Simulation summary

ωB97M-V//ωB97X-D3(BJ) gives gaseous ZrCl3(AsH3) (name: (arsine)trichlorozirconium) (remark: not checked against measurements) an IP_ad of 6.50 eV.
PBE0-D3(BJ)//ωB97X-D3(BJ) gives gaseous SnCl3(NSi2H6) (name: trichloro(disilylamido)tin) (remark: not checked against measurements; the ion is at best metastable) an IP_ad of 9.18 eV.